Computed values

With PBEsol, we obtain for Ba2SeTe(11-20) surface (space group R-3m) (14.3 Å film) an electron affinity of 2.54 eV.
Calculations on a thin film exposing the (11-20) face of HgZnS2 (about 8 Å thick (on the ordered crystal's own axes), with Te for the outermost S) with HSE06 yield an electron affinity of 3.60 eV.
Calculations on CdSn4Te5(110) surface (space group I4) (13.9 Å film) with TASK yield an electron affinity of 3.77 eV.
Calculations on YSbS3(010) surface (space group P21/m) (12.2 Å film) with LDA yield an electron affinity of 3.86 eV.
Calculations on the (100) surface of KGdTe4 (space group P4/nbm) (6.7 Å film) with PBEsol yield an electron affinity of 4.14 eV.
Calculations on Ca3HfZr2N6(100) surface (space group C2/m) (7.0 Å film) with r²SCAN+rVV10 yield an electron affinity of 2.24 eV.
Calculations on the (11-20) surface of Li3CuCl4 (space group R3m) (3.8 Å film) with PBEsol yield an electron affinity of 2.43 eV.
Calculations on CmCl3(10-10) surface (space group P63/m) (19.1 Å film) with r2SCAN yield an electron affinity of 4.45 eV.
With MS1, we obtain for a thin film exposing the (100) face of KNa2VSe4 (about 11 Å thick (on the ordered crystal's own axes), with S for the outermost Se) an electron affinity of 4.26 eV.
Calculations on CsNa2Bi(10-11) surface (space group P-3m1) (8.9 Å film) with PBEsol yield an electron affinity of 2.53 eV.
With HSE06, we obtain for the (100) surface of Pb3SnSe4 (space group I4/mmm) (15.2 Å film) an electron affinity of 3.60 eV.
Calculations on the (110) surface of Li2CaBr4 (space group C2/m) (8.1 Å film) with PBEsol yield an electron affinity of 2.57 eV.
With HSE06, we obtain for the (100) surface of Cs2TeCl4Br2 (space group I4/mmm) (11.3 Å film) an electron affinity of 3.52 eV.
With LDA, we obtain for a neutral Pd-on-Se antisite defect (Pd_Se) (3-fold site) in a sheet of Pd2Se3 (20-atom cell) (remark: doubtful) an electron affinity of 4.88 eV.
With HISS+SOC, we obtain for a sheet of MgSnAt4 (space group C2/m) (2 layers) an electron affinity of 3.35 eV.
With r²SCAN+rVV10, we obtain for KNa2P(100) surface (space group Pmmn) (14.7 Å film) an electron affinity of 2.81 eV.
With HSE12, we obtain for a nanosheet of Zr2SeTe3 an electron affinity of 4.86 eV.
With HSE06, we obtain for LiCaGaN2(010) surface (space group P21/c) (10.3 Å film) an electron affinity of 1.73 eV.
Calculations on Lu2ZrO5(110) surface (space group Cmcm) (7.6 Å film) with r2SCAN yield an electron affinity of 1.68 eV.
Calculations on Cs4HgP2(11-20) surface (space group R-3m) (12.2 Å film) with PBEsol yield an electron affinity of 1.66 eV.
Calculations on the (010) surface of CaMg2S3 (space group Immm) (10.8 Å film) with PBEsol yield an electron affinity of 2.11 eV.
With HSE06+D3, we obtain for a sheet of HfSn3S4Se4 (space group Cm) (2 layers) an electron affinity of 5.60 eV.
Calculations on ScCuOS(11-20) surface (space group R-3m) (3.6 Å film) with HISS yield an electron affinity of 3.04 eV.
With PBEsol, we obtain for YScCS(11-20) surface (space group P63mc) (8.9 Å film) an electron affinity of 3.48 eV.
Calculations on Sn2GeSi(110) surface (space group I-42d) (8.6 Å film, hydrogen-capped) with PBEsol+D3(BJ) yield an electron affinity of 3.59 eV.
With optB88-vdW, we obtain for a Te-on-S substitution (Te_S) (site 4 of 4) in a sheet of Hf3TiS4Se4 (1 in 12) an electron affinity of 5.55 eV.
Calculations on the (001) surface of KAuS3 (space group C2/c) (10.3 Å film) with r²SCAN+D3(BJ)-ATM yield an electron affinity of 3.05 eV.
Calculations on the (100) surface of ScGeTaO6 (space group P42nm) (9.3 Å film) with PBEsol yield an electron affinity of 5.17 eV.
With r2SCAN, we obtain for zirconium fluoride(001) surface (space group P21/c) (3.8 Å film) an electron affinity of 5.24 eV.
Calculations on Al2BAs3(010) surface (space group Imm2) (17.1 Å film) with PBEsol yield an electron affinity of 4.20 eV.
Calculations on GaB3N3P(11-20) surface (space group P3m1) (5.8 Å film) with rev-vdW-DF2 yield an electron affinity of 4.06 eV.
With vdW-DF2, we obtain for Cd5SSe4(100) surface (space group I-4) (14.3 Å film) an electron affinity of 5.20 eV.